We ran r2SCAN+rVV10 on C10H7NO2 in P-1 and found that its hole effective mass at 12° from the b axis is 5.2 mₑ, its m* of holes at 13° from the normal to (100) is 5.8 mₑ and its hole effective mass mh* at 5° from the (001) normal is 21 mₑ. We ran r2SCAN+rVV10 on HgZnTe2 in Pmn21 and found that its effective hole mass parallel to a is 0.14 mₑ, its hole effective mass along the b axis is 1.1 mₑ and its hole mass parallel to the c-axis is 1.1 mₑ. When KTP-type RbSc(AsO₄)F is calculated with r2SCAN, the hole mass parallel to the c-axis is 11 mₑ and the hole effective mass along the b axis is 22 mₑ. When Ba3SrSi2 in Pmc21 is calculated with r2SCAN, the effective hole mass parallel to a is 0.46 mₑ, the hole effective mass along the b axis is 1.2 mₑ and the hole mass parallel to the c-axis is 1.6 mₑ. We ran r2SCAN on ZnBeSe₂ in No. 160 and found that its mh* (ab plane) is 0.42 mₑ and its hole mass parallel to the c-axis is 1.7 mₑ. When KTlMg₂F₆ in No. 123 is calculated with r2SCAN, the mh* (ab plane) is 1.0 mₑ. We ran r2SCAN on MgSiF6 in P-31c and found that its mh* (ab plane) is 35 mₑ and its hole mass parallel to the c-axis is 7.0 mₑ. When BaAgRhCl₆ in No. 149 is calculated with r2SCAN+rVV10, the mh* (ab plane) is 6.2 mₑ and the hole mass parallel to the c-axis is 5.3 mₑ. When RbLiU2Se5 in I4/mcm is calculated with r2SCAN+rVV10, the mh* (ab plane) is 2.0 mₑ and the hole mass parallel to the c-axis is 7.5 mₑ. When LiBaErS₃ in No. 63 is calculated with r2SCAN, the hole mass parallel to the c-axis is 0.61 mₑ, the effective hole mass parallel to a is 1.3 mₑ and the hole effective mass along the b axis is 1.4 mₑ. We ran r2SCAN on Ba₃Cr₂S₆ in No. 167 and found that its mh* (ab plane) is 1.7 mₑ and its hole mass parallel to the c-axis is 2.7 mₑ. When N₂O in No. 62 is calculated with r2SCAN+rVV10, the hole mass parallel to the c-axis is 2.1 mₑ and the hole effective mass along the b axis is 6.6 mₑ. We ran r2SCAN+rVV10 on Rb₃LaBr₆ in No. 14 and found that its hole effective mass mh* at 4° from the (001) normal is 5.4 mₑ, its hole effective mass along the b axis is 22 mₑ and its hole eff. mass (4° from a) is 24 mₑ. We ran r2SCAN+rVV10 on C₁₇H₁₇ClO₄ in No. 2 and found that its hole effective mass at 4° from the b axis is 6.1 mₑ. We ran r2SCAN+rVV10 on C₁₃H₁₄FNO₂S₂Si in No. 2 and found that its hole eff. mass (3° from a) is 4.6 mₑ and its hole effective mass along the b axis is 45 mₑ. When Rb3AsO4 in Pnma is calculated with r2SCAN, the hole effective mass along the b axis is 7.4 mₑ. We ran r2SCAN+rVV10 on Cs₄Fe₂S₅ in No. 2 and found that its hole eff. mass (2° from a) is 7.3 mₑ. We ran r2SCAN+U on VSi2O6 in C2/c and found that its m* of holes at 26° from the normal to (100) is 4.7 mₑ and its hole mass 26° off the c-axis is 11 mₑ. When MgV5O10 in P1 is calculated with r2SCAN+U, the m* of holes at 27° from the normal to (100) is 2.4 mₑ, the hole effective mass mh* at 25° from the (001) normal is 4.5 mₑ and the hole eff. mass (32° from a) is 24 mₑ. We ran r2SCAN+rVV10 on C₁₄H₈I₂N₄ in No. 14 and found that its hole effective mass along the b axis is 4.7 mₑ and its effective hole mass parallel to a is 7.1 mₑ. We ran r2SCAN+rVV10 on C₂₆H₃₄N₄O₆S₂ in No. 2 and found that its effective mass of holes at 18° to the ac-plane normal is 2.9 mₑ and its hole mass 2° off the c-axis is 12 mₑ. When BaFe₁₂O₁₉ in No. 194 is calculated with r2SCAN+U, the mh* (ab plane) is 2.0 mₑ. When Rb₃Fe₂Se₄ in No. 62 is calculated with r2SCAN+rVV10, the hole mass parallel to the c-axis is 25 mₑ and the hole effective mass along the b axis is 28 mₑ. We ran r2SCAN on Ac₂H₂TeS in No. 164 and found that its mh* (ab plane) is 1.5 mₑ and its hole mass parallel to the c-axis is 18 mₑ. When RaC₂O₄·H₂O in No. 12 is calculated with r2SCAN, the hole effective mass along the b axis is 1.5 mₑ, the hole mass 10° off the c-axis is 6.3 mₑ and the m* of holes at 10° from the normal to (100) is 45 mₑ. When Ba₃GeSe₄ in No. 31 is calculated with r2SCAN+rVV10, the effective hole mass parallel to a is 0.74 mₑ, the hole effective mass along the b axis is 2.8 mₑ and the hole mass parallel to the c-axis is 3.0 mₑ. When C₈H₅BrO₃ in No. 14 is calculated with r2SCAN+rVV10, the effective mass of holes in a direction inclined at 31° to [101̄] is 5.8 mₑ, the effective mass of holes in a direction inclined at 27° to [101] is 12 mₑ and the hole effective mass along the b axis is 12 mₑ. When Ba₇H₁₂Cl₂ in No. 174 is calculated with r2SCAN, the mh* (ab plane) is 35 mₑ and the hole mass parallel to the c-axis is 1.3 mₑ. When AcBiV2O8 in I-4m2 is calculated with r2SCAN, the mh* (ab plane) is 7.7 mₑ and the hole mass parallel to the c-axis is 2.0 mₑ. We ran r2SCAN on K6PbO5 in I4mm and found that its mh* (ab plane) is 8.4 mₑ and its hole mass parallel to the c-axis is 23 mₑ. When HoHSe in P-6m2 is calculated with r2SCAN, the mh* (ab plane) is 0.17 mₑ and the hole mass parallel to the c-axis is 1.0 mₑ. We ran r2SCAN on Ca2Ta2O7 in P21 and found that its hole effective mass along the b axis is 2.3 mₑ, its hole eff. mass (6° from a) is 10 mₑ and its hole effective mass mh* at 6° from the (001) normal is 16 mₑ.